{"formula": "tetragonal DyNbO4 (dysprosium niobate)", "sg": "I41/a", "case": "Dy-on-Nb antisite defect, in the growth that favours it most", "xc": "r²SCAN with HSE06 band edges", "defect formation enthalpy with the Fermi energy at midgap [eV]": 0.23}